Computed values

Q: What does r²SCAN give for La2O7Zr2 [Fd-3m] (under biaxial strain of +1% in the (001) plane)?
A: The orientationally averaged effective hole mass (harmonic average) is 0.839 m_0, the E_strained − E_unstrained is 2.694 meV/atom and the mean in-plane stress (negative in compression) is 2.966 GPa.

Task: estimate the PBEsol+SOC result for CuMn2Pb [F-43m].
Answer: DOS within ~0.2 eV of EF 0.533 states/eV per atom, largest single-site spin moment (m_max) 3.424 μB and max. abs. orbital moment on a single atom 0.051 μB